DFT results

| crystal | space group | theory | remark | p-type limit of E_F − E_V [eV] | n-type pinning energy below the conduction band minimum [eV] |
|---|---|---|---|---|---|
| hexagonal Al₅C₃N | No. 186 | r2SCAN with HSE06 band edges | With the donors and the acceptors in one growth, its two limits cross, so at every Fermi level some native defect's formation energy is below zero, and by these energies the crystal would disorder or decompose in that growth | 1.01 | 0.68 |
| orthorhombic Zr₂WO₁₂P₂ | - | r2SCAN with HSE06 band edges | - | 1.70 | 1.00 |
| triclinic Nb₃Sc₁₁O₂₄ | No. 1 | r2SCAN with HSE06 band edges | - | 2.16 | 0.92 |
| tetragonal Hf₂ON₂ | No. 139 | r2SCAN with HSE06 band edges | - | 1.33 | -0.22 |